1. atomic B adsorbed on Mo(321): optB88-vdW//rev-vdW-DF2 (remark: the same calculation in rev-vdW-DF2 missed its lab check) ΔE_form (ref. BH3(g) and H2(g)) -1.18 eV
2. Al(CH3CH(CH2)CH3)(acac) adsorbed on Al-terminated θ-CuAl2(001), acac: acetylacetonate: RPBE//rev-vdW-DF2 (remark: the same calculation in rev-vdW-DF2 missed its lab check) formation energy relative to Al(s), CH4(g), H2O(g) and H2(g) 7.37 eV
3. one Cl atom replacing one O atom in a-Ga2O3, O position with first-shell Ga at 1.81, 1.89, 1.90 Å in the undefected host, EF at the CB minimum, (1/2)Cl2 and (1/2)O2 as energy references: DD-PBE0 (remark: a learned potential made the glass; not checked against measurements; one site in one model; the ion has left its site, so it's more like an interstitial near a neutral vacancy) ΔEf (charge -1) 2.35 eV
4. one Cl atom replacing one O atom in a-InGaZnO4, O site originally coordinated by Ga (1.92 Å) and three Zn (1.94, 1.99, 2.06 Å), EF at the CBM, referenced to ½Cl2 and ½O2: HSE06 hybrid DFT (remark: a learned potential made the glass; not checked against measurements; one site in one model) ΔEf (charge +1) 1.68 eV, ΔEf (charge -1) 4.05 eV
5. chain-C6 adsorbed on Rh(211), chain-C6: a chain of bare carbon atoms: rev-vdW-DF2 (remark: this method missed its lab check) ΔE_form (ref. CH4(g) and H2(g)) 8.74 eV
6. H interstitial near the amorphous ZrO2/amorphous Al2O3 interface, on the a-ZrO2 side, 3.3 Å from interface 1, bonds: 1 O at charge +1, 2 Zr at charge -1, Fermi level at the valence band maximum of a-ZrO2, chemical potential from H2 molecules: HISS (remark: one site in one model; not checked against measurements) ΔEf, charge state +1 -3.91 eV, ΔEf, charge state 0 2.57 eV, ΔEf, charge state -1 5.06 eV
7. AlH(N(CH3)2) adsorbed on Al/Rh-terminated RhAl(110): optB88-vdW//rev-vdW-DF2 (remark: the same calculation in rev-vdW-DF2 missed its lab check) formation energy relative to Al(s), CH4(g), NH3(g) and H2(g) -0.55 eV
8. SiOH adsorbed on the Ru(10-11) surface: optB88-vdW//rev-vdW-DF2 (remark: the same calculation in rev-vdW-DF2 missed its lab check) formation energy relative to H2O(g), SiH4(g) and H2(g) -3.16 eV
9. Co(CH2CHCH2) on Co/Si-terminated CoSi(100) in the presence of preadsorbed silicon (15.4 × 10¹⁴ atoms/cm²), A = 1.17 nm²: r2SCAN+rVV10//rev-vdW-DF2 (remark: the same calculation in rev-vdW-DF2 missed its lab check on clean surfaces; the surface itself rearranges; the layer rearranges into a higher form than its reference, and a lower one may exist; the slab's lower magnetic state isn't used) ΔEf (vs. Co(s), CH4(g), H2(g)) 1.94 eV, E_ads − E_ads(clean surface), positive if weaker -0.85 eV
10. PF* on Si-terminated CoSi2(111): rev-vdW-DF2 (remark: this method missed its lab check) formation energy relative to HF(g), PH3(g) and H2(g) -1.04 eV
11. one added water molecule (whole or as two hydroxyls) in amorphous In-Ga-Zn oxide (In:Ga:Zn = 2:1:2), at a site beside a void where it rests at charge 0 as two hydroxyls, with O bonded to In at 2.19 Å, Zn at 2.24 Å, In at 2.28 Å, and O bonded to Zn at 2.07 Å, Zn at 2.15 Å, In at 2.23 Å, Fermi level at the conduction band minimum, against water vapour: HSE06 hybrid DFT (remark: a learned potential made the glass; not checked against measurements, and a related check on crystals missed; without dispersion; one site in one model) ΔEf (charge 0) -0.57 eV
12. an N vacancy near the interface of Si3N4 on Si(111), 2.2 Å into the amorphous Si3N4 from interface 2, at a site bonded to 3 Si, Fermi level at the VBM of Si, against N2 molecules: HISS (remark: one site in one model; not checked against measurements) ΔEf, charge state +1 4.34 eV, ΔEf, charge state 0 5.59 eV, ΔEf, charge state -1 5.30 eV